Nb2CGe in P63/mmc (on the lattice of Nb2CSn) was studied in LDA (VWN), where its density of states within about 0.2 eV of the Fermi level equals 0.478 states/eV per atom.

famatinite Cu3SbS4 in No. 121 was studied in AM05, where its density of states within about 0.2 eV of the Fermi level equals 0.240 states/eV per atom.

Within WC, FePt2Co in No. 119 is found to have a density of states within about 0.2 eV of the Fermi level of 0.867 states/eV per atom, a mean Fermi velocity of 3.061 10⁵ m/s, a spin polarisation near the Fermi level of -53.69 % and a largest spin moment on one atom of 2.975 μB.

SnPt2Se6 in P-3m1 (-1.6% uniaxial strain along [1-100]) was studied in PBE+D3(BJ), where its density of states within about 0.2 eV of the Fermi level equals 0.158 states/eV per atom, its energy relative to the unstrained cell equals 1.685 meV/atom and its uniaxial stress, positive in tension equals -1.604 GPa.

Ti3HfCN3 in Amm2 (+1.5% biaxial strain in the (100) plane) was studied in LDA, where its density of states within about 0.2 eV of the Fermi level equals 0.378 states/eV per atom.

Within LDA, Cu5AgPt2 in No. 65 (biaxial ε∥ = +0.75%, (010) plane) (remark: doubtful) is found to have a density of states within about 0.2 eV of the Fermi level of 0.376 states/eV per atom.

Within r²SCAN, ZnTiIr2 in Fm-3m (remark: doubtful) is found to have a density of states within about 0.2 eV of the Fermi level of 0.084 states/eV per atom.

CrTiO2Br2 in No. 25 was studied in r²SCAN+rVV10, where its density of states within about 0.2 eV of the Fermi level equals 0.481 states/eV per atom, its spin polarisation near the Fermi level equals 100 % and its largest spin moment on one atom equals 2.638 μB.

CrBaSb2 in No. 139 (P = 6 GPa) was studied in r²SCAN, where its density of states within about 0.2 eV of the Fermi level equals 0.602 states/eV per atom and its largest spin moment on one atom equals 3.506 μB.

Ni2PtFe in No. 51 was studied in PBEsol, where its density of states within about 0.2 eV of the Fermi level equals 0.802 states/eV per atom, its spin polarisation near the Fermi level equals -56.59 % and its largest spin moment on one atom equals 2.966 μB.

Within PBEsol, OsNbO4 in No. 65 (uniaxial strain ε = +2% along [100]) is found to have a density of states within about 0.2 eV of the Fermi level of 0.490 states/eV per atom.

Within LDA, PtVTe4 in No. 10 (P = 8 GPa) is found to have a density of states within about 0.2 eV of the Fermi level of 0.664 states/eV per atom, a spin polarisation near the Fermi level of 15.77 % and a largest spin moment on one atom of 1.050 μB.

Within PBE, B2 GaCo is found to have a density of states within about 0.2 eV of the Fermi level of 0.621 states/eV per atom and a mean Fermi velocity of 2.489 10⁵ m/s.

Sr2ZrFeO6 in Fm-3m was studied in r²SCAN (remark: doubtful), where its density of states within about 0.2 eV of the Fermi level equals 0.393 states/eV per atom and its spin polarisation near the Fermi level equals -100 %.

Within PBE+SOC, fcc platinum is found to have a density of states within about 0.2 eV of the Fermi level of 1.571 states/eV per atom and a mean Fermi velocity of 4.101 10⁵ m/s.

Within r²SCAN, MgCu2-type Al2Sc (uniaxial strain ε = -1.5% along [111]) is found to have a density of states within about 0.2 eV of the Fermi level of 0.552 states/eV per atom.